{"formula": "Si4O5N2 (amorphous)", "case": "one CH4 molecule", "xc": "rev-vdW-DF2 on r2SCAN+rVV10 geometries", "remark": "not checked against measurements; a learned potential made the glass", "median activation energy of permeability for 5 model cells (peak of the lowest-barrier path across the glass, gas-phase reference) [eV]": 2.79, "median percolation barrier for diffusion through 5 glass cells, each measured from its deepest site [eV]": 2.77}
{"formula": "porous low-k organosilicate glass (SiCOH) with two methyl groups per three Si atoms (simulated as Si27C18O45H54)", "case": "one H2O molecule, bottleneck of one cell, d(center–nearest atom) = 2.62 Å in the unperturbed host, guest–host d_min = 2.50 Å for H···H", "xc": "PBE0-D3(BJ) on r2SCAN+rVV10 geometries", "remark": "the same calculation in r2SCAN+rVV10 missed its lab check on average over such films; the glass is a bond-switching model; one of the path's saddles is unconfirmed, so the barrier may be too low", "activation energy for permeation, from the gas phase to the top of the easiest path through the glass [eV]": -0.25, "diffusion barrier (highest point on the lowest-barrier path through the glass, relative to the lowest-energy site) [eV]": 0.23}
{"formula": "hydrogenated amorphous silicon carbonitride (SiCN:H) with 21% H (modelled as Si46N32C26H28)", "case": "one He atom, at one cell's bottleneck, in a ring of 9 Si, 5 C and 4 N atoms, centred 1.21 Å from the nearest atom of the undisturbed glass, closest contact He to H 1.74 Å", "xc": "r2SCAN on r2SCAN+rVV10 geometries", "remark": "not checked against measurements; the glass is a bond-switching model; bonds of the glass change", "activation energy for permeation, from the gas phase to the top of the easiest path through the glass [eV]": 1.18, "diffusion barrier (highest point on the lowest-barrier path through the glass, relative to the lowest-energy site) [eV]": 1.14}
{"formula": "HfO2 (amorphous)", "case": "one H2 molecule, single-cell bottleneck in a ring containing 5 hafnium and 5 oxygen atoms, center-to-nearest-atom distance 0.88 Å in the pristine glass, closest approach 1.74 Å between H and O", "xc": "rev-vdW-DF2 on r2SCAN+rVV10 geometries", "remark": "not checked against measurements; a learned potential made the glass; bonds of the glass change; for the intact gas, which may also react with the glass", "activation energy for permeation, from the gas phase to the top of the easiest path through the glass [eV]": 1.41, "diffusion barrier (highest point on the lowest-barrier path through the glass, relative to the lowest-energy site) [eV]": 1.09}
{"formula": "amorphous SiO2 of low density", "case": "one Ar atom, at one cell's bottleneck, in a ring of 10 Si and 10 O atoms, centred 2.87 Å from the nearest atom of the undisturbed glass, closest contact Ar to O 2.97 Å", "xc": "r2SCAN on r2SCAN+rVV10 geometries", "remark": "not checked against measurements; the glass is a bond-switching model; the top is approximate, as no saddle converged", "activation energy for permeation, from the gas phase to the top of the easiest path through the glass [eV]": 0.11, "diffusion barrier (highest point on the lowest-barrier path through the glass, relative to the lowest-energy site) [eV]": 0.18}
{"formula": "amorphous SiO2 (OH/Si = 1/6, modeled as Si36O75H6)", "case": "one NH3 molecule, single-cell bottleneck in a ring containing 10 silicon and 10 oxygen atoms, center-to-nearest-atom distance 2.37 Å in the pristine glass, closest approach 1.88 Å between H and O", "xc": "PBE0-D3(BJ) on r2SCAN+rVV10 geometries", "remark": "not checked against measurements; the glass is a bond-switching model; a lower path may be missing", "activation energy for permeation, from the gas phase to the top of the easiest path through the glass [eV]": 0.26, "diffusion barrier (highest point on the lowest-barrier path through the glass, relative to the lowest-energy site) [eV]": 0.94}
{"formula": "carbon-doped oxide (SiCOH) with one CH3 for every three Si (amorphous Si30C10O55H30 model)", "case": "one HCl molecule, bottleneck of one cell, d(center–nearest atom) = 1.48 Å in the unperturbed host, guest–host d_min = 1.78 Å for H···H", "xc": "r2SCAN+rVV10", "remark": "not checked against measurements; the glass is a bond-switching model; the top is approximate, as no saddle converged", "activation energy for permeation, from the gas phase to the top of the easiest path through the glass [eV]": -0.01, "diffusion barrier (highest point on the lowest-barrier path through the glass, relative to the lowest-energy site) [eV]": 0.44, "permeation-barrier zero-point correction ΔE_ZPE [eV]": 0.03}
{"formula": "amorphous Si42C10O64 cell representing H-free SiOC with 9 at.% C", "case": "one CO2 molecule", "xc": "r2SCAN on r2SCAN+rVV10 geometries", "remark": "not checked against measurements; the glass is a bond-switching model; for the intact gas, which may also react with the glass; in some cells one of the path's saddles is unconfirmed, so the barrier may be too low", "median activation energy of permeability for 5 model cells (peak of the lowest-barrier path across the glass, gas-phase reference) [eV]": 0.67, "median percolation barrier for diffusion through 5 glass cells, each measured from its deepest site [eV]": 0.90}
{"formula": "amorphous hydrogenated carbon (a-C:H) containing 36 at.% hydrogen (C96H54 model)", "case": "one CO molecule, in the limiting constriction of one cell, whose centre lies 1.78 Å from the nearest atom of the undistorted network, shortest contact 1.85 Å for C···H", "xc": "PBE0-D3(BJ) on r2SCAN+rVV10 geometries", "remark": "not checked against measurements; the glass is a bond-switching model; for the intact gas, which may also react with the glass; a lower path may be missing", "activation energy for permeation, from the gas phase to the top of the easiest path through the glass [eV]": 1.02, "diffusion barrier (highest point on the lowest-barrier path through the glass, relative to the lowest-energy site) [eV]": 1.35}
{"formula": "a-SiBCN containing 8 at.% H (Si28B24N54C8H10 cell)", "case": "one HF molecule", "xc": "rev-vdW-DF2 on r2SCAN+rVV10 geometries", "remark": "not checked against measurements; the glass is a bond-switching model; for the intact gas, which may also react with the glass; may be too low, as a cell with no path isn't counted; in some cells the gas reacts beyond the saddle", "median activation energy of permeability for 3 model cells (peak of the lowest-barrier path across the glass, gas-phase reference) [eV]": -0.07, "median percolation barrier for diffusion through 3 glass cells, each measured from its deepest site [eV]": 0.75}
{"formula": "OSG (SiCOH) with one methyl group per Si atom (modeled as Si22C22O33H66)", "case": "one Ne atom, in the limiting constriction of one cell, whose centre lies 1.44 Å from the nearest atom of the undistorted network, shortest contact 2.37 Å for Ne···H", "xc": "rev-vdW-DF2 on r2SCAN+rVV10 geometries", "remark": "not checked against measurements; the glass is a bond-switching model", "activation energy for permeation, from the gas phase to the top of the easiest path through the glass [eV]": 0.27, "diffusion barrier (highest point on the lowest-barrier path through the glass, relative to the lowest-energy site) [eV]": 0.36}
{"formula": "HfSiO4 (amorphous)", "case": "one H2 molecule", "xc": "r2SCAN+rVV10", "remark": "not checked against measurements; a learned potential made the glass; in some cells the top is approximate, as no saddle converged", "median activation energy of permeability for 5 model cells (peak of the lowest-barrier path across the glass, gas-phase reference) [eV]": 0.55, "E_top − E_gas for permeation, ZPE included (highest point of the easiest path through the glass above the free-gas level, 5-cell median) [eV]": 0.69, "median percolation barrier for diffusion through 5 glass cells, each measured from its deepest site [eV]": 0.71, "E_top − E_site for diffusion, ZPE included (highest point of the easiest path through the glass above the lowest-energy site, 5-cell median) [eV]": 0.76}
{"formula": "Si28B6P4O75 glass (a borophosphosilicate with Si, B and P in the atomic proportions 14:3:2)", "case": "one Cl2 molecule, at one cell's bottleneck, in a ring of 5 Si, 1 B, 1 P and 7 O atoms, centred 2.19 Å from the nearest atom of the undisturbed glass, closest contact Cl to B 2.56 Å", "xc": "r2SCAN on r2SCAN+rVV10 geometries", "remark": "not checked against measurements; the glass is a bond-switching model", "activation energy for permeation, from the gas phase to the top of the easiest path through the glass [eV]": 1.66, "diffusion barrier (highest point on the lowest-barrier path through the glass, relative to the lowest-energy site) [eV]": 1.65}
{"formula": "phosphosilicate glass with one P to eight Si (modelled as Si32P4O74)", "case": "one Xe atom", "xc": "rev-vdW-DF2 on r2SCAN+rVV10 geometries", "remark": "not checked against measurements; the glass is a bond-switching model; in some cells the gas only turns or shifts at the saddle, or counted from a lower form of the glass", "median activation energy of permeability for 5 model cells (peak of the lowest-barrier path across the glass, gas-phase reference) [eV]": 2.35, "median percolation barrier for diffusion through 5 glass cells, each measured from its deepest site [eV]": 2.40}
{"formula": "bridged organosilica glass (SiCOH) with 25% CH2 and 75% O bridges (simulated as Si32C16O48H32)", "case": "one Xe atom, bottleneck ring of one model cell (10 Si, 3 C, 7 O), center-to-nearest-atom distance 1.27 Å in the undisturbed glass, minimum contact distance 2.57 Å (Xe···H)", "xc": "PBE0-D3(BJ) on r2SCAN+rVV10 geometries", "remark": "not checked against measurements; the glass is a bond-switching model", "activation energy for permeation, from the gas phase to the top of the easiest path through the glass [eV]": 1.83, "diffusion barrier (highest point on the lowest-barrier path through the glass, relative to the lowest-energy site) [eV]": 2.25}
{"formula": "hydrogenated amorphous SiC with 42 atomic percent hydrogen (simulated as Si40C44H60)", "case": "one Kr atom, in the limiting constriction of one cell, whose centre lies 1.64 Å from the nearest atom of the undistorted network, shortest contact 2.08 Å for Kr···H", "xc": "r2SCAN+rVV10", "remark": "not checked against measurements; the glass is a bond-switching model", "activation energy for permeation, from the gas phase to the top of the easiest path through the glass [eV]": 1.94, "diffusion barrier (highest point on the lowest-barrier path through the glass, relative to the lowest-energy site) [eV]": 1.72, "permeation-barrier zero-point correction ΔE_ZPE [eV]": 0.02}